Relaxed structures from a DFT study of interstitial Ta in InAlP2 (P-4m2)

They can include metastable forms and reference structures, such as a clean host or a free molecule. Learned potentials proposed many of the starting structures, and made any amorphous part.

A periodic cell (Al12In12P24Ta, charge +3), relaxed in r2SCAN with forces of up to 0.11 eV/Å left:
49
Lattice="-4.0164 -8.0328 -5.6938 4.0164 -8.0328 5.6938 -8.0328 4.0164 5.6938" pbc="T T T"
Ta -4.023 -8 -2.866
Al -6.162 -5.88 -2.865
P -2.061 -12.067 -1.583
P -6.048 -7.977 -1.584
P -1.991 -8.038 -1.586
P -2.019 -3.979 -1.569
P -6.027 -3.967 -1.539
In -8.019 -3.988 0.014
In -4.012 -4.007 -0.02
In -8.064 -8.056 0.13
In 0.046 -8.004 0.14
In -4.009 -8.002 0.21
P -0.001 -14.028 1.525
P -0.03 -10.095 1.543
P -7.988 -5.991 1.546
P -7.98 -1.978 1.529
P -4.052 -2.002 1.509
P -0.045 -2.001 1.539
P -4.022 -10.076 1.558
P -4.023 -5.944 1.584
P -0.021 -5.922 1.551
Al -6.024 -10.03 2.846
Al -9.944 -6.101 2.82
Al 1.992 -6.022 2.824
Al -2.133 -2.114 2.819
Al -9.928 -1.882 2.795
Al -2.017 -10.021 2.852
Al -6.023 -5.999 2.886
Al -2.014 -5.992 2.86
Al -6.006 -2.011 2.855
P -5.953 -12.046 4.109
P -5.982 -8.03 4.119
P -2.007 -8.011 4.103
P 1.929 -8.043 4.076
P -5.903 0.021 4.101
P -6.08 -3.998 4.168
P -2.059 -4.013 4.167
In -8.035 -7.95 5.536
In -7.966 -0.046 5.527
In -3.985 -8.002 5.679
In -0.031 -8.032 5.671
In -4.063 -4.021 5.711
In -0.036 -3.993 5.662
P -4.011 -6.025 7.245
P -0.029 -6.008 7.175
P -4.018 -2.042 7.284
Al -6.025 -6.032 8.486
Al -1.993 -6.013 8.501
In -4.025 -4.022 11.126

A periodic cell (Al12In12P24Ta, charge +3, atomic moments summing to 1 μB), relaxed in r2SCAN with forces of up to 0.12 eV/Å left:
49
Lattice="-4.0164 -8.0328 -5.6938 4.0164 -8.0328 5.6938 -8.0328 4.0164 5.6938" pbc="T T T"
Ta -4.031 -8.029 -2.854
Al -6.1 -5.903 -2.892
P -2.035 -12.087 -1.558
P -2.027 -4.006 -1.569
P -6.009 -8.068 -1.529
P -1.977 -8.062 -1.514
P -6.028 -4.009 -1.521
In -8.033 -3.996 0.022
In -4.012 -4.044 -0.01
In -8.11 -8.026 0.104
In -3.955 -8.06 0.242
P -0.012 -13.982 1.507
P -4.051 -2.032 1.515
P -0.029 -1.993 1.534
P -4.015 -10.122 1.591
P -0.027 -10.054 1.555
P -7.991 -5.998 1.563
P -4.012 -5.985 1.591
P -0.018 -5.946 1.566
P -8.016 -2.001 1.556
Al -2.138 -2.148 2.843
Al -6.018 -2.027 2.846
Al -9.995 -1.943 2.806
Al -2.012 -10.054 2.877
Al -6.029 -10.045 2.853
Al -9.926 -6.099 2.883
Al -6.01 -6.024 2.884
Al -2.013 -6.037 2.876
P -5.97 -12.058 4.115
P -5.977 -8.044 4.124
P -2.014 -8.047 4.131
P 1.935 -8.043 4.083
P -5.956 0.003 4.103
P -2.028 -4.057 4.177
P -6.03 -4.012 4.151
In -8.008 -7.901 5.563
In -7.999 -0.074 5.553
In -0.025 -8.054 5.683
In -3.995 -8.027 5.703
In -4.033 -4.03 5.715
In -0.012 -4.038 5.69
In -7.918 -3.972 5.806
P -4.015 -6.032 7.249
P -0.018 -6.048 7.214
P -4.008 -2.024 7.258
Al -6.02 -6.04 8.503
Al -2.006 -6.024 8.512
Al -6.025 -2.012 8.514
In -4.035 -3.932 11.147

A periodic cell (Al12In12P24Ta, charge +1, atomic moments summing to 1.2 μB), relaxed in r2SCAN with forces of up to 0.17 eV/Å left:
49
Lattice="-4.0164 -8.0328 -5.6938 4.0164 -8.0328 5.6938 -8.0328 4.0164 5.6938" pbc="T T T"
Al -6.005 -6.1 -2.89
Al -1.983 -10.191 -2.757
Al -1.986 -5.887 -2.757
P -5.851 -4.028 -1.669
P -2.012 -8.045 -1.592
P -2.018 -12.143 -1.493
P -6.044 -8.035 -1.527
P -1.962 -3.927 -1.508
In -7.726 -4.034 -0.131
In -4.034 -8.041 -0.008
In -3.954 -3.998 0.04
Ta -10.04 -4.02 1.379
P -0.015 -10.04 1.492
P -4.007 -6.028 1.533
P -0.026 -6.03 1.52
P 0.063 -14.12 1.568
P -4.029 -10.05 1.557
P -8.056 -6.012 1.578
P -8.068 -2.03 1.566
P -4.018 -1.994 1.561
P 0.061 -1.967 1.588
Al -2.001 -10.005 2.8
Al -6.013 -6.005 2.834
Al -2.017 -6.021 2.846
Al -6.03 -2.034 2.838
Al -1.997 -1.977 2.843
Al -6.02 -10.041 2.896
P -6.033 -8.016 4.13
P -2.06 -8.034 4.135
P 1.813 -8.036 4.055
P -5.989 -4.02 4.133
P -2.002 -4.006 4.115
P -6.013 -0.021 4.138
P -6.01 -12.044 4.262
In 3.731 -8.053 5.525
In -8 -4.01 5.64
In -8.002 -8.078 5.706
In -4.056 -8.024 5.712
In -0.117 -8.019 5.737
In -3.993 -4.011 5.691
In -0.04 -4.026 5.711
In -7.967 0.029 5.726
In -4.032 -0.015 5.722
P -4.002 -6.006 7.267
P -0.021 -6.013 7.276
P -4.006 -2.026 7.275
Al -6.048 -6.026 8.474
Al -6.051 -2.008 8.487
Al -2.009 -6.021 8.606

A periodic cell (Al12In12P24Ta, charge -1), relaxed in r2SCAN with forces of up to 0.14 eV/Å left:
49
Lattice="-4.0164 -8.0328 -5.6938 4.0164 -8.0328 5.6938 -8.0328 4.0164 5.6938" pbc="T T T"
Al -5.984 -6.087 -2.882
Al -1.991 -10.139 -2.745
Al -2 -5.936 -2.715
P -2.021 -8.052 -1.574
P -5.888 -4.021 -1.636
P -1.995 -12.127 -1.51
P -6.051 -8.032 -1.526
P -1.977 -3.941 -1.494
In -7.843 -4.021 -0.184
In 0.028 -12.146 0.04
In -8.053 -7.988 0.031
In -4.021 -8.003 -0.024
In -3.974 -3.988 0.052
Ta -10.049 -4.013 1.396
P 0.004 -10.051 1.493
P -4.007 -10.029 1.529
P -0.015 -6.017 1.526
P 0.074 -14.119 1.631
P -8.07 -5.993 1.598
P -4.024 -6.019 1.562
P -8.099 -2.038 1.619
P -4.023 -1.987 1.588
P 0.073 -1.973 1.635
Al -6.014 -10.046 2.845
Al -1.985 -10.017 2.795
Al -6.054 -6.014 2.85
Al -2.01 -6.024 2.846
Al -6.064 -2.021 2.848
Al -1.974 -1.98 2.845
P -5.993 -12.054 4.109
P -6.035 -8.045 4.129
P -2.039 -8.043 4.131
P 1.877 -8.043 4.054
P -6.003 -4.019 4.141
P -2.005 -4.015 4.127
P -6.029 0 4.145
In 3.845 -8.045 5.49
In -8.033 -4.005 5.64
In -4.05 -8.093 5.715
In -0.065 -8.035 5.719
In -4.007 -4.018 5.693
In -0.014 -4.028 5.697
In -7.988 0.078 5.746
P -4.015 -6.039 7.234
P -4.016 -2.007 7.243
P -0.005 -6.027 7.258
Al -6.039 -6.045 8.483
Al -6.042 -2.001 8.492
Al -2.016 -6.031 8.558

A periodic cell (Al12In12P24Ta, charge -1, atomic moments summing to 0.9 μB), relaxed in r2SCAN with forces of up to 0.13 eV/Å left:
49
Lattice="-4.0164 -8.0328 -5.6938 4.0164 -8.0328 5.6938 -8.0328 4.0164 5.6938" pbc="T T T"
P -3.932 -6.102 -4.053
Al -5.983 -6.092 -2.87
Al -1.96 -10.209 -2.712
Al -2.021 -5.855 -2.69
P -2.019 -8.041 -1.648
P -5.846 -4.022 -1.649
P -2.001 -12.187 -1.494
P -6.047 -8.032 -1.513
P -1.947 -3.87 -1.48
In -7.806 -4.045 -0.186
In -8.062 -8.002 0.035
In -3.992 -8.014 -0.041
In 0.029 -12.153 0.051
In -3.947 -3.988 0.051
Ta -10.048 -4.015 1.398
P -4.01 -10.036 1.532
P -0.007 -10.047 1.483
P -4.019 -6.028 1.548
P -0.031 -6.022 1.502
P -8.069 -5.997 1.607
P -8.119 -2.054 1.614
P -4.025 -1.988 1.587
P 0.096 -1.937 1.649
Al -6.022 -10.046 2.846
Al -1.988 -10.012 2.799
Al -6.04 -6.016 2.849
Al -2.013 -6.034 2.842
Al -6.064 -2.029 2.844
Al -1.978 -1.968 2.847
P -5.986 -12.053 4.133
P -6.047 -8.045 4.127
P -2.06 -8.044 4.143
P 1.831 -8.035 4.052
P -6.007 -4.021 4.136
P -1.998 -4.015 4.112
P -6.027 -0.002 4.137
In 3.817 -8.035 5.472
In -8.051 -4.015 5.622
In -4.076 -8.085 5.723
In -0.087 -8.033 5.726
In -4.001 -4.013 5.679
In -0.02 -4.033 5.702
In -7.959 0.095 5.764
P -4.011 -6.024 7.234
P -4.023 -2.016 7.245
P -0.001 -6.026 7.266
Al -6.045 -6.014 8.48
Al -6.063 -2.022 8.482
Al -2.011 -6.027 8.564

A periodic cell (Al12In12P24Ta, charge +5), relaxed in r2SCAN with forces of up to 0.24 eV/Å left:
49
Lattice="-4.0164 -8.0328 -5.6938 4.0164 -8.0328 5.6938 -8.0328 4.0164 5.6938" pbc="T T T"
Ta -4.016 -8.034 -2.85
Al -6.179 -5.873 -2.854
P -5.994 -8.042 -1.568
P -2.035 -8.026 -1.559
P -2.041 -12.101 -1.544
P -6.02 -3.987 -1.514
P -2.032 -3.966 -1.539
In -8.026 -3.991 0.018
In -4.025 -4.019 0.011
In -4.025 -8.033 0.3
P -7.969 -6.001 1.543
P -7.987 -1.987 1.531
P -4.05 -2.006 1.519
P -0.007 -14.087 1.558
P -4.017 -10.116 1.591
P -0.03 -10.085 1.581
P -4.016 -5.955 1.605
P -0.022 -5.978 1.575
P 0.008 -1.981 1.553
Al -6.03 -10.039 2.847
Al -9.895 -6.165 2.842
Al -2.157 -2.164 2.839
Al -6.014 -2.02 2.849
Al -9.894 -1.861 2.83
Al -2.024 -10.035 2.884
Al -6.01 -6.033 2.895
Al -2.018 -6.04 2.882
P -5.943 -12.052 4.1
P -5.979 -8.055 4.135
P -2.008 -8.038 4.13
P 1.922 -8.04 4.086
P -6.044 -4.013 4.138
P -5.961 0.021 4.094
P -2.025 -4.054 4.169
In -8.008 -7.868 5.545
In -7.995 -0.166 5.534
In -3.982 -8.006 5.691
In -0.032 -8.04 5.68
In -4.037 -4.042 5.699
In -0.026 -4.019 5.689
In -7.859 -4.018 5.846
In -4.164 -0.022 5.831
P -4.016 -6.028 7.24
P -0.033 -6.034 7.198
P -4.003 -2.048 7.25
Al -6.003 -6.023 8.498
Al -2.014 -6.007 8.497
Al -6.012 -2.021 8.51
In -4.02 -4.014 11.073

A periodic cell (Al12In12P24Ta, atomic moments summing to 0.6 μB), relaxed in r2SCAN with forces of up to 0.19 eV/Å left:
49
Lattice="-4.0164 -8.0328 -5.6938 4.0164 -8.0328 5.6938 -8.0328 4.0164 5.6938" pbc="T T T"
Al -5.999 -6.081 -2.869
Al -1.963 -10.188 -2.746
Al -2.029 -5.872 -2.718
P -2.021 -8.034 -1.609
P -5.878 -4.018 -1.635
P -2 -12.145 -1.488
P -6.052 -8.034 -1.529
P -1.951 -3.909 -1.47
In -7.813 -4.051 -0.159
In 0.032 -12.123 0.045
In -4.024 -8.012 -0.031
In -3.963 -3.992 0.052
Ta -10.069 -4.016 1.396
P -4.015 -10.031 1.531
P -0.003 -10.043 1.504
P -4.018 -6.029 1.55
P -0.023 -6.029 1.521
P 0.07 -14.101 1.644
P -8.063 -6.02 1.591
P -8.114 -2.044 1.597
P -4.026 -1.989 1.578
P 0.081 -1.959 1.635
Al -6.021 -10.042 2.847
Al -1.998 -10.011 2.805
Al -6.036 -6.021 2.844
Al -2.016 -6.028 2.847
Al -6.06 -2.032 2.836
Al -1.986 -1.978 2.841
P -5.969 -12.055 4.126
P -6.043 -8.041 4.128
P -2.05 -8.041 4.143
P 1.862 -8.035 4.059
P -6.003 -4.024 4.131
P -2.002 -4.013 4.117
P -6.026 -0.013 4.135
In 3.829 -8.017 5.48
In -8.023 -4.019 5.634
In -4.066 -8.07 5.712
In -0.077 -8.032 5.724
In -4.004 -4.019 5.683
In -0.029 -4.027 5.704
In -4.038 0.01 5.71
In -7.956 0.067 5.759
P -4.006 -6.028 7.24
P -4.019 -2.018 7.245
P -0.003 -6.025 7.26
Al -6.032 -6.029 8.486
Al -6.049 -2.007 8.487
Al -2.002 -6.036 8.562

A periodic cell (Al12In12P24Ta, atomic moments summing to 1.6 μB), relaxed in r2SCAN with forces of up to 0.10 eV/Å left:
49
Lattice="-4.0164 -8.0328 -5.6938 4.0164 -8.0328 5.6938 -8.0328 4.0164 5.6938" pbc="T T T"
Al -5.977 -6.111 -2.894
Al -1.975 -10.203 -2.717
Al -1.993 -5.877 -2.718
P -5.784 -4.034 -1.699
P -2.015 -8.051 -1.618
P -2.015 -12.19 -1.501
P -6.038 -8.031 -1.509
P -1.949 -3.875 -1.52
In -7.704 -4.019 -0.178
In -4.005 -8.043 -0.008
In -3.925 -3.991 0.04
In -8.049 -8.027 0.051
Ta -10.027 -4.021 1.387
P -0.022 -10.045 1.461
P -4.005 -6.024 1.535
P -0.038 -6.013 1.491
P 0.079 -14.18 1.556
P -4.025 -10.058 1.563
P -8.059 -5.978 1.583
P -8.079 -2.054 1.581
P -4.018 -1.992 1.574
P 0.079 -1.928 1.605
Al -1.986 -10.01 2.794
Al -6.02 -6 2.834
Al -2.011 -6.027 2.842
Al 1.958 -6.038 2.781
Al -6.039 -2.035 2.845
Al -1.985 -1.965 2.849
Al -6.022 -10.054 2.906
P 1.737 -8.028 4.028
P -6.043 -8.021 4.129
P -2.079 -8.039 4.14
P -5.989 -4.019 4.14
P -1.99 -4.008 4.112
P -6.008 -0.014 4.145
P -6.016 -12.045 4.286
In 3.702 -8.086 5.473
In -8.025 -4.003 5.625
In -8.01 -8.121 5.719
In -4.076 -8.043 5.73
In -0.139 -8.017 5.748
In -3.985 -4.006 5.687
In -0.025 -4.036 5.711
In -7.967 0.078 5.731
P -4.006 -6 7.266
P -0.017 -6.013 7.292
P -4.011 -2.029 7.28
Al -6.068 -6.001 8.463
Al -2.015 -6.009 8.619

A periodic cell (Al12In12P24Ta, charge +2, atomic moments summing to 1.8 μB), relaxed in r2SCAN with forces of up to 0.15 eV/Å left:
49
Lattice="-4.0164 -8.0328 -5.6938 4.0164 -8.0328 5.6938 -8.0328 4.0164 5.6938" pbc="T T T"
Al -5.991 -6.094 -2.876
Al -1.998 -10.202 -2.692
Al -1.984 -5.879 -2.697
P -5.829 -4.021 -1.677
P -2.014 -8.045 -1.568
P -2.02 -12.165 -1.478
P -6.04 -8.029 -1.527
P -1.964 -3.91 -1.493
In -7.737 -4.033 -0.189
In -4.05 -8.039 0.013
In -3.955 -3.999 0.058
Ta -10.042 -4.022 1.409
P -0.008 -10.046 1.49
P -4.03 -6.027 1.543
P -0.042 -6.018 1.522
P 0.084 -14.128 1.562
P -4.023 -10.053 1.556
P -8.087 -5.988 1.561
P -8.08 -2.053 1.551
P -4.018 -1.989 1.567
P 0.063 -1.956 1.588
Al -1.994 -10 2.795
Al -6.033 -6.002 2.849
Al -6.023 -10.028 2.869
Al -2.033 -6.024 2.853
Al -6.029 -2.034 2.856
Al -2.006 -1.982 2.87
P 1.818 -8.038 4.04
P -6.04 -8.02 4.123
P -2.05 -8.038 4.136
P -5.998 -4.018 4.136
P -1.997 -4.011 4.118
P -6.021 -0.017 4.133
P -5.998 -12.045 4.23
In 3.756 -8.052 5.478
In -7.996 -8.073 5.699
In -4.053 -8.026 5.689
In -0.103 -8.022 5.733
In -7.99 -4.005 5.659
In -3.991 -4.011 5.684
In -0.044 -4.032 5.722
In -7.966 0.03 5.723
In -4.039 -0.015 5.704
P -3.995 -6.017 7.25
P 0.004 -6.021 7.275
P -4.016 -2.018 7.263
Al -6.037 -6.027 8.463
Al -6.059 -2.009 8.474
Al -1.999 -6.034 8.581

A periodic cell (Al12In12P24Ta, charge +4, atomic moments summing to 0.5 μB), relaxed in r2SCAN with forces of up to 0.14 eV/Å left:
49
Lattice="-4.0164 -8.0328 -5.6938 4.0164 -8.0328 5.6938 -8.0328 4.0164 5.6938" pbc="T T T"
Ta -4.019 -8.007 -2.868
Al -6.16 -5.877 -2.859
P -2.059 -12.078 -1.581
P -6.017 -7.986 -1.562
P -2.016 -8.05 -1.561
P -2.021 -3.969 -1.556
P -6.02 -3.966 -1.537
In -8.02 -3.985 0.009
In -4.018 -4.003 -0.008
In -4.019 -8.009 0.261
P 0.016 -14.043 1.519
P -0.035 -10.069 1.55
P -7.985 -5.996 1.532
P -7.988 -1.98 1.528
P -4.052 -1.993 1.511
P -0.038 -1.983 1.522
P -4.022 -10.091 1.572
P -4.026 -5.939 1.595
P -0.028 -5.942 1.559
Al -6.029 -10.026 2.844
Al -9.929 -6.12 2.823
Al -2.135 -2.124 2.815
Al -6.012 -2.01 2.844
Al -9.922 -1.87 2.808
Al -2.022 -10.015 2.863
Al -6.026 -6.011 2.888
Al -2.021 -6.002 2.871
P -5.948 -12.042 4.097
P -5.99 -8.036 4.129
P -2.012 -8.013 4.114
P 1.919 -8.036 4.07
P -6.059 -3.998 4.144
P -5.936 0.027 4.085
P -2.045 -4.015 4.164
In -8.039 -7.895 5.535
In -7.973 -0.098 5.53
In -3.989 -7.999 5.684
In -0.034 -8.027 5.671
In -4.052 -4.024 5.701
In -0.031 -3.999 5.669
In -7.92 -3.984 5.823
In -4.114 -0.024 5.814
P -4.014 -6.019 7.238
P -0.022 -6.011 7.183
P -4.012 -2.039 7.263
Al -6.018 -6.024 8.483
Al -2 -6.002 8.49
Al -6.03 -2.01 8.504
In -4.028 -4.002 11.083

A periodic cell (Al24In24P48Ta, charge +3, atomic moments summing to 1 μB), relaxed in r2SCAN:
97
Lattice="0 8.0328 11.3876 8.0328 -12.0491 0 8.0328 12.0491 0" pbc="T T T"
P 8.01 -9.961 1.477
P 8.04 -6.012 1.539
P 4.054 -2.002 1.519
P 8.036 -1.992 1.53
P 12.009 -1.999 1.524
P 4.033 2.015 1.528
P 8.033 2.023 1.528
P 12.017 2.016 1.518
P 4.02 6.029 1.533
P 8.037 6.043 1.542
P 12.055 6.028 1.53
P 8.004 10.058 1.519
Al 6.021 -5.998 2.819
Al 10.052 -6.016 2.825
Al 6.047 -2.009 2.835
Al 10.017 -2.015 2.841
Al 6.039 2.032 2.831
Al 10.02 2.03 2.836
Al 2.062 2.082 2.814
Al 13.985 2.172 2.77
Al 6.019 6.015 2.824
Al 10.052 6.013 2.82
Al 5.92 9.91 2.813
Ta 8.041 12.075 2.834
Al 10.182 9.972 2.881
P 6.039 -4.006 4.122
P 10.035 -4.018 4.123
P 6.056 0.013 4.104
P 10.044 0.01 4.107
P 2.012 4.028 4.132
P 6.043 4.024 4.125
P 10.035 4.024 4.125
P 14.061 4.065 4.143
P 10.042 8.001 4.138
P 2.048 -0.042 4.196
P 14.087 0.003 4.162
P 6.025 7.999 4.152
In 8.042 -8.006 5.673
In 8.037 -4.009 5.675
In 8.049 0.016 5.684
In 4.041 4.044 5.664
In 8.039 4.027 5.686
In 12.033 4.051 5.668
In 3.996 8.031 5.677
In 8.04 8.017 5.686
In 12.073 8.034 5.67
In 4.182 0.044 5.769
In 11.94 0.042 5.751
In 8.094 12.047 5.938
P 8.037 -6.012 7.224
P 8.04 -2 7.216
P 8.045 2.019 7.226
P 4.031 2.061 7.24
P 12.078 2.062 7.233
P 4.031 6.034 7.221
P 8.039 6.027 7.235
P 12.046 6.038 7.222
P 4.044 10.044 7.209
P 12.041 10.042 7.212
P 8.039 9.976 7.289
P 8.047 14.132 7.278
Al 6.027 -1.985 8.488
Al 10.054 -1.983 8.483
Al 6.046 2.041 8.526
Al 10.053 2.042 8.509
Al 2.021 6.03 8.488
Al 6.032 6.037 8.526
Al 10.045 6.036 8.525
Al 14.055 6.022 8.492
Al 10.073 14.068 8.546
Al 6.013 10.045 8.558
Al 10.064 10.043 8.557
Al 6.024 14.073 8.559
P 6.008 0.008 9.797
P 10.097 0.015 9.781
P 2.069 4.043 9.803
P 6.049 4.033 9.823
P 10.05 4.03 9.816
P 14.049 4.048 9.834
P 6.03 8.037 9.829
P 10.048 8.035 9.828
P 13.997 8.045 9.767
P 2.076 8.051 9.772
P 6.037 12.06 9.826
P 10.047 12.06 9.821
In 8.032 -3.925 11.136
In 8.063 0.176 11.227
In 8.081 15.969 11.274
In 4.055 4.01 11.371
In 8.051 4.043 11.371
In 12.037 4.01 11.374
In 4.038 8.046 11.379
In 8.039 8.048 11.371
In 12.039 8.04 11.373
In 4.035 12.067 11.374
In 8.042 12.058 11.371
In 12.05 12.071 11.365

A periodic cell (Al24In24P48Ta, charge +1, atomic moments summing to 1.2 μB), relaxed in r2SCAN:
97
Lattice="0 8.0328 11.3876 8.0328 -12.0491 0 8.0328 12.0491 0" pbc="T T T"
In 8.062 -8.081 0.009
In 4.002 -3.989 0.014
In 8.04 -4.036 0.003
In 12.054 -4.034 0.001
In 8.093 -0.003 0.033
In 11.985 -0.001 0.036
In 4.005 3.976 0.012
In 8.065 8.066 0.007
Ta 2.027 0.001 1.412
P 8.037 -6.056 1.543
P 4.024 6 1.546
P 8.034 6.038 1.539
P 12.056 6.033 1.542
P 8.113 -10.104 1.59
P 3.962 -1.984 1.608
P 8.029 -2.024 1.552
P 12.063 -2.024 1.553
P 3.963 1.977 1.615
P 8.028 2.015 1.551
P 12.067 2.017 1.551
P 8.103 10.093 1.585
Al 6.029 -6.036 2.839
Al 10.045 -5.995 2.833
Al 10.046 1.996 2.84
Al 14.084 1.979 2.844
Al 6.03 6.019 2.841
Al 10.043 5.981 2.826
Al 6.017 -1.998 2.856
Al 10.045 -2.013 2.85
Al 6.019 1.993 2.857
Al 6.045 10.057 2.85
Al 2.032 2.189 2.987
Al 10.058 9.859 2.981
P 6.029 -4.022 4.125
P 10.047 -4.01 4.145
P 2.011 -0.001 4.064
P 6.05 -0.002 4.143
P 10.051 -0.005 4.136
P 14.05 -0.005 4.145
P 6.033 4.009 4.131
P 10.047 3.99 4.129
P 14.066 3.996 4.119
P 6.031 8.036 4.125
P 2.008 4.126 4.243
P 10.039 7.913 4.229
In 4.025 0.016 5.647
In 8.031 -4.016 5.686
In 8.053 0 5.697
In 12.046 -0.002 5.7
In 4.064 4.025 5.729
In 8.043 3.994 5.678
In 12.055 3.99 5.669
In 16.024 4.024 5.731
In 4.027 8.033 5.687
In 7.996 8.01 5.725
In 12.092 8.015 5.717
In 8.035 12.059 5.658
P 8.034 -2.011 7.237
P 4.025 1.992 7.239
P 8.035 2.002 7.248
P 12.058 2.004 7.246
P 8.038 5.988 7.241
P 12.046 5.989 7.23
P 4.016 10.036 7.241
P 8.047 10.054 7.216
P 12.035 10.061 7.208
P 8.036 14.041 7.243
P 8.025 -6.011 7.255
P 4.025 6.037 7.258
Al 6.006 -1.963 8.491
Al 10.038 -2.01 8.537
Al 6.028 1.997 8.548
Al 10.046 2.003 8.537
Al 2.006 6.011 8.541
Al 6.04 5.969 8.519
Al 10.044 6.001 8.537
Al 14.04 5.977 8.514
Al 10.042 10.05 8.528
Al 6.04 10.089 8.495
Al 6.03 14.048 8.548
Al 10.047 14.05 8.531
P 6.183 8.034 9.735
P 13.892 8.035 9.741
P 6.042 -0.011 9.848
P 10.05 -0.011 9.828
P 2.02 4.01 9.826
P 10.046 4.002 9.838
P 1.994 8.022 9.817
P 10.04 8.028 9.808
P 6.022 12.043 9.849
P 10.048 12.048 9.829
P 6.02 4.002 9.855
P 14.074 4.008 9.85
In 4.23 8.034 11.177
In 15.861 8.025 11.163
In 8.043 12.054 11.383
In 12.054 12.054 11.382

A periodic cell (Al24In24P48Ta, charge -1), relaxed in r2SCAN:
97
Lattice="0 8.0328 11.3876 8.0328 -12.0491 0 8.0328 12.0491 0" pbc="T T T"
In 4.002 -3.983 0.035
In 8.035 -4.024 0.019
In 12.063 -4.022 0.018
In 8.097 -0.005 0.042
In 12.002 -0.002 0.047
In 4.005 3.968 0.041
In 8.034 4.012 0.01
In 12.063 4.012 0.007
In 8.062 8.07 0.044
In 8.061 -8.086 0.053
Ta 2.014 0 1.404
P 8.08 -10.053 1.636
P 8.042 -6.034 1.563
P 3.967 -2.016 1.615
P 8.032 -2.017 1.576
P 12.053 -2.016 1.577
P 3.966 2 1.622
P 8.031 2.005 1.57
P 12.056 2.01 1.573
P 4.022 6.013 1.558
P 8.04 6.019 1.556
P 12.056 6.021 1.552
P 8.071 10.041 1.623
Al 5.991 -2.007 2.849
Al 5.994 1.993 2.848
Al 6.029 -6.031 2.854
Al 10.049 -6.009 2.863
Al 10.043 -2.013 2.873
Al 10.042 1.997 2.863
Al 14.093 1.996 2.855
Al 2.005 2.123 2.938
Al 6.03 6.018 2.854
Al 10.048 5.995 2.851
Al 10.033 9.923 2.928
Al 6.054 10.044 2.858
P 6.035 -4.024 4.148
P 2.004 -0.008 4.088
P 6.045 -0.006 4.143
P 14.048 -0.003 4.145
P 6.033 4.006 4.143
P 14.064 4.013 4.149
P 10.05 -4.012 4.169
P 10.051 -0.004 4.159
P 10.048 3.995 4.151
P 2.019 4.081 4.221
P 6.024 8.025 4.151
P 10.049 7.955 4.209
In 3.998 0.016 5.639
In 8.034 -4.021 5.712
In 8.037 -0.006 5.707
In 12.064 -0.004 5.711
In 4.048 4.016 5.731
In 8.037 3.995 5.691
In 12.058 4 5.694
In 4.03 8.028 5.718
In 8.02 8.024 5.72
In 12.075 8.028 5.719
In 8.053 12.065 5.65
In 8.021 16.067 5.73
P 8.046 5.996 7.249
P 8.043 10.06 7.234
P 12.043 10.066 7.229
P 8.038 -6.02 7.276
P 8.044 -2.012 7.264
P 4.027 1.985 7.258
P 8.039 2 7.262
P 12.05 2.005 7.262
P 4.024 6.024 7.277
P 12.049 6.004 7.25
P 4.013 10.041 7.265
P 8.03 14.041 7.258
Al 6.012 -1.969 8.516
Al 6.044 5.976 8.53
Al 14.05 5.977 8.532
Al 6.043 10.084 8.516
Al 10.044 10.055 8.539
Al 10.043 14.058 8.547
Al 10.046 -2.038 8.586
Al 6.028 1.999 8.559
Al 10.044 1.992 8.565
Al 2.016 6.034 8.584
Al 10.046 6.002 8.555
Al 6.029 14.054 8.557
P 2.013 4.007 9.842
P 6.177 8.032 9.758
P 10.052 8.032 9.821
P 13.924 8.03 9.763
P 10.048 12.05 9.848
P 6.049 -0.006 9.857
P 10.044 -0.013 9.851
P 6.024 4.003 9.859
P 10.049 4.001 9.857
P 14.078 4.006 9.863
P 2.025 8.018 9.862
P 6.019 12.051 9.854
In 4.244 8.023 11.246
In 15.868 8.029 11.238
